Calculated properties

GGA-PBE gives antimony on the germanium site in Ti4GeC3 (space group P-43m) (1/4 substitution) an a-axis lattice constant of 5.003 Å, an average nearest-neighbor distance at the 4-coordinate dopant site of 2.580 Å and a change in cell volume per atom of 1.575 %. GGA-PBEsol predicts that gallium on the aluminum site in Heusler VMn2Al (space group Fm-3m) (25% Ga-doped) (remark: doubtful) has an a-axis lattice constant of 5.738 Å, an average nearest-neighbor distance at the 8-coordinate dopant site of 2.490 Å and a change in cell volume per atom of -0.090 %. GGA-PBEsol gives boron on the carbon site (site 2 of 2) in Ta2NbC3 (space group C2/m) (1/15 substitution) an a-axis lattice constant of 5.448 Å, a lattice parameter b of 9.448 Å, a c of 3.146 Å, an average nearest-neighbor distance at the 6-coordinate dopant site of 2.245 Å and a change in cell volume per atom of 0.538 %. GGA-PBEsol gives selenium on the antimony site (site 3 of 6) in InAlSb2 (space group P3m1) (1/18 substitution) an a-axis lattice constant of 4.492 Å, a c of 21.89 Å, an average nearest-neighbor distance at the 4-coordinate dopant site of 2.747 Å and a change in cell volume per atom of 0.050 %.